When the second intermediate in the aqueous cleavage of the Hf-O bond of Hf(OH)3-OSi(OH)3 (a cluster model of a silicate of Hf) by HF with H3O⁺ (3 further explicit waters, etchant at 1 mol/L, its parts already together, a path on which the metal first binds the new group; at this point: with the bond whole and a new group other than water on the metal) is calculated with B3LYP-D4/C-PCM, the interatomic distance r(Hf-O) for the bond to the departing group is 2.286 Å, the internuclear separation R(Hf–F) of the new bond is 1.976 Å and the angle between the newly bound group and the leaving group at the reaction center is 166 deg.

We ran ωB97X-D3(BJ) on the transition state of the gas-phase reaction Hf(CH3O)(MeCp)2(CH3) + HOSiH2OSiH2OH → Hf(OSiH2OSiH2OH)(MeCp)2(CH3) + CH3OH (singlet path; second reactant: a molecular model of a pair of neighbouring silanols; surface modeled: silica) and found that its distance between the Hf and O atoms of the bond being broken is 2.24 Å, its MBO(Hf–O) for the breaking bond is 0.45, its distance between the H and O atoms of the bond being broken is 1.16 Å, its MBO(H–O) for the breaking bond is 0.48, its d(Hf–O) of the forming bond is 2.37 Å and its Mayer bond order (MBO) of the Hf–O bond being formed is 0.41.

When the gas-phase reaction Hf(CH3)2Cp2 + B(OH)(OSiH3)2 → Hf(OB(OSiH3)2)(CH3)2Cp + CpH (second reactant: a molecular model of boron's hydroxyl; surface modeled: silica) is calculated with ωB97X-D3(BJ), the Hf-O distance (new bond, first product) is 1.96 Å, the Hf–O Mayer bond order in the first product (new bond) is 0.90, the Hirshfeld charge of Hf in the first product is 0.69 e, the d(H–C) of the new bond in the second product is 1.11 Å and the MBO of the newly formed H–C bond in product 2 is 0.92.

When the gas-phase reaction HfCp2Cl2 + HOSiH2OSiH2OH → Hf(OSiH2OSiH2OH)Cp2Cl + HCl (second reactant: a molecular model of a pair of neighbouring silanols; surface modeled: silica) is calculated with ωB97X-D3(BJ), the Hf-O distance (new bond, first product) is 1.97 Å, the Hf–O Mayer bond order in the first product (new bond) is 0.96, the Hirshfeld charge of Hf in the first product is 0.59 e, the d(H–Cl) of the new bond in the second product is 1.28 Å and the MBO of the newly formed H–Cl bond in product 2 is 0.99.

When the intermediate in the aqueous cleavage of the Hf-O bond of Hf(OH)3-OAl(OH)2(H2O) (a cluster model of doped or mixed HfO2) by HF with H3O⁺ (3 further explicit waters, etchant at 1 mol/L, its parts already together, a path on which the metal first binds the new group; at this point: with the bond whole and a new group other than water on the metal) is calculated with B3LYP-D4/C-PCM, the interatomic distance r(Hf-O) for the bond to the departing group is 2.183 Å, the internuclear separation R(Hf–F) of the new bond is 1.981 Å and the angle between the newly bound group and the leaving group at the reaction center is 85 deg.

When the third intermediate in the aqueous cleavage of the Hf-O bond of HfF3-OSi(OH)3 (a cluster model of a silicate of Hf) by HF (3 further explicit waters, etchant at 1 mol/L, a path on which the metal first binds the new group; at this point: with the bond whole and a new group other than water on the metal) is calculated with B3LYP-D4/C-PCM, the interatomic distance r(Hf-O) for the bond to the departing group is 2.281 Å.

We ran PBE0-D3(BJ) on gaseous Hf(OH) (remark: spin-orbit coupling is treated only roughly) and found that its d(Hf-O), centre to ligand is 1.857 Å, its IAO partial charge of the central Hf atom is 0.30 e and its Bader partial charge on the Hf centre is 0.66 e.

We ran B3LYP-D4/C-PCM on the first transition state in the aqueous cleavage of the Hf-O bond of Hf(OH)3-OSi(OH)3 (a cluster model of a silicate of Hf) by HCl (3 further explicit waters, etchant at 1 mol/L, its parts already together, a path on which the metal first binds the new group; at this point: Hf-Cl forms) and found that its interatomic distance r(Hf-O) for the bond to the departing group is 2.011 Å, its magnitude of the imaginary vibrational frequency is 80 cm^-1, its incipient Hf–Cl bond length is 3.450 Å and its angle of the bond being formed to the leaving-group bond is 74 deg.

We ran ωB97X-D3(BJ) on an intermediate of the gas-phase reaction Hf(CH3O)3Cp + Si(NH2)4 → Hf(CH3O)2(NH2)Cp + Si(NH2)3(OCH3) (singlet, with both the old and the new bonds; second reactant: a molecular model of an amino group; surface modeled: silicon nitride) and found that its Hf–O distance (bond broken in the reaction) is 2.25 Å, its Mayer bond order for the hafnium–oxygen bond that undergoes cleavage in the reaction is 0.41, its Si–N distance (bond broken in the reaction) is 1.79 Å, its Mayer bond order for the silicon–nitrogen bond that undergoes cleavage in the reaction is 0.99, its distance between the Hf and N atoms that become bonded in the reaction is 2.39 Å and its Mayer bond order (MBO) of the Hf–N bond created during the reaction is 0.46.

When the reactant complex of the gas-phase reaction Hf(CH3O)3Cp + Si(NH2)4 → Hf(NHSi(NH2)3)(CH3O)2Cp + CH3OH (singlet; second reactant: a molecular model of an amino group; surface modeled: silicon nitride) is calculated with ωB97X-D3(BJ), the Hf–O distance (bond broken in the reaction) is 2.07 Å, the Mayer bond order for the hafnium–oxygen bond that undergoes cleavage in the reaction is 0.88, the H–N distance (bond broken in the reaction) is 1.01 Å, the Mayer bond order for the hydrogen–nitrogen bond that undergoes cleavage in the reaction is 0.91, the distance between the Hf and N atoms that become bonded in the reaction is 2.41 Å and the Mayer bond order (MBO) of the Hf–N bond created during the reaction is 0.36.

We ran B3LYP-D4/C-PCM on the second transition state in the aqueous cleavage of the Hf-O bond of Hf(OH)3-OZr(OH)3 (a cluster model of doped or mixed HfO2) by H3PO4 (3 further explicit waters, etchant at 1 mol/L, a path on which the metal first binds the new group; at this point: H transfer) and found that its interatomic distance r(Hf-O) for the bond to the departing group is 2.162 Å and its magnitude of the imaginary vibrational frequency is 933 cm^-1.

When the gas-phase reaction Hf(CH3O)3Cp + Si(NH2)4 → Hf(NHSi(NH2)3)(CH3O)2Cp + CH3OH (second reactant: a molecular model of an amino group; surface modeled: silicon nitride) is calculated with ωB97X-D3(BJ), the bond length r(Hf–O) (reactant 1, reacting bond) is 1.94 Å, the Mayer bond index for the Hf-O bond that reacts in the first reactant is 1.02, the Hf partial charge in the first reactant (Hirshfeld scheme) is 0.73 e, the reacting H-N bond distance in reactant 2 is 1.01 Å and the MBO of the reacting H–N bond in reactant 2 is 0.95.